* a-InGaZnO$_4$ obtained at a quenching rate of 3 K ps⁻¹, In atom (neighbours O at 2.02, 2.03, 2.14, 2.26 and 2.61 Å; nearest metal Ga at 3.16 Å; 4.32 Å from the defect) at an O vacancy (charge +1; the missing O was bonded to 3 Ga; nearest metals Ga at 1.8 Å, Ga at 2.0 Å, Ga at 2.4 Å, Ga at 2.8 Å and Zn at 3.4 Å): LAK on r2SCAN geometries (remark: not checked against measurements; a learned potential made the glass; the isotropic part lacks core polarization; this form is never the stable one in HSE06) ¹¹⁵In hyperfine tensor average (A$_{xx}$ + A$_{yy}$ + A$_{zz}$)/3 -22.5 MHz, smallest-magnitude principal value of the ¹¹⁵In hyperfine tensor -21.5 MHz, principal hyperfine parameter A$_{ii}$ of ¹¹⁵In (second largest in magnitude) -22.4 MHz, largest-magnitude principal value of the ¹¹⁵In hyperfine tensor -23.7 MHz